DFT results

a free-standing (101) film of 8 cation layers cut from polar orthorhombic (Pca21) HfO2, polar axis c, with 1 × (O²⁻ added on the positive face and O²⁻ taken off on the negative face) per 36 Å² cell by HSE06 on r²SCAN+rVV10 geometries (remark: not checked against measurements; includes the effect of the field from its faces' net charge) -> slab energy in excess of the bulk crystal divided by the total area of both surfaces 1.870 J m⁻², ΔE vs. bulk monoclinic (P21/c) 603.5 meV per cation, E(film with charges on its faces) − E(bare film), per charge pair -0.241 eV